1. a free-standing (100) film of 6 cation layers cut from monoclinic (P21/c) ZrO2, at -3% biaxial strain, bare: one-shot HSE06 on r²SCAN+rVV10 orbitals and geometries (remark: not checked against measurements) surface energy σ (mean of both faces, relative to the equally strained crystal) 1.7 J/m², ΔE vs. unstrained bulk m-phase (P21/c) 538.4 meV per cation, energy of the corresponding bulk at the same strain with respect to unstrained monoclinic (P21/c) bulk 73.2 meV per cation
2. slab model of the monoclinic HfO2 (111) surface (P21/c, free-standing, 3 cation layers), in-plane lattice: relaxed, reference area: as cut, surfaces: bare: PBEsol on r²SCAN+rVV10 geometries (remark: not checked against measurements) surface energy σ (mean of both faces) 1.3 J/m², energy difference E − Em (m: bulk monoclinic P21/c phase) 651.2 meV per cation, size of the vacuum-level shift from one face to the other 0.00 eV
3. free-standing Hf0.5Zr0.5O2 slab (parent phase: polar orthorhombic Pca21, orientation: (100), cation layers: 6), polar c axis, alternating Hf and Zr planes, 1 O adsorbed as peroxide on each surface per 26 Å² cell: r²SCAN+rVV10 (remark: not checked against measurements) surface energy σ (mean of both faces, relative to the crystal and free O2 at 0 K) 1.8 J/m², formation energy relative to monoclinic P21/c bulk and gas-phase O2 at 0 K 526.8 meV per cation, energy of the uncleaved crystal above the bulk monoclinic phase (space group P21/c) 38.7 meV per cation, reaction energy per O added to the bare film as a peroxide from O2 (negative if favourable) -0.054 eV, vacuum-level shift on going from the negatively to the positively polarised face -0.18 eV, change in ionization potential relative to the bare film (from the bulk VBM, averaged over both surfaces) -0.14 eV